Simulation summary

crystal & symmetry & method & remark & mixing energy relative to CaMg2Zn2 and CaIn2Zn2 in the I4/mmm structure [meV/atom] \\
\hline
Ca2MgIn3Zn4 & C222 & DFT-PBEsol & doubtful & -19.52 \\